Simulation summary

P3S6Sb (space group Pmc2_1, #26)
functional: TM
remark: doubtful: it includes the strain energy of another functional's geometry
energy of mixing from Sb2S3 and P2S3 in the Pnma structure: 28.41 meV/atom